Calculated properties

With r2SCAN, we obtain for the C-N pair (interstitial C and interstitial N) in Cu in Fm-3m (108-site supercell, 2.81 Å apart, sharing 2 host neighbours, C beside 6 Cu, N beside 6 Cu) a relaxation volume difference ΔΩ_rel (pair minus sum of isolated defects) of 0.1 Å³, a largest displacement among the host lattice atoms of 0.19 Å, a partial charge on carbon from Bader analysis of -0.91 e, a nearest C–Cu separation of 1.87 Å, a partial charge on nitrogen from Bader analysis of -1.19 e and a nearest N–Cu separation of 1.88 Å.